Calculated properties

Task: estimate the HSE06 hybrid DFT result for interstitial H in amorphous InGaZnO4 of low density (4.75 g/cm³) (mean over 3 sites with 1 Ga + 1 Zn around the site) (remark: a learned potential made the glass; not checked against measurements; in r2SCAN it would probably ionise first at some sites).
Answer: minimum one-step diffusion barrier for H hopping between metal neighbors in the -1 charge state 0.70 eV